DFT results

Calculations on an interstitial metal atom, Pb, in organosilicate low-k dielectric (SiCOH) with [CH3]/[Si] = 2/3 (q = +2, ensemble mean over amorphous models, lowest-energy site in each) with r2SCAN (remark: this method missed its lab check; the glass is a bond-switching model) yield a shortest Pb–X distance (X = any atom) of 2.46 Å.

Calculations on an extra Pb atom in fluorosilicate glass (SiOF) with 7% F (q = +1, ensemble mean over amorphous models, lowest-energy site in each) with r2SCAN (remark: this method missed its lab check; the glass is a bond-switching model) yield a shortest Pb–X distance (X = any atom) of 2.65 Å.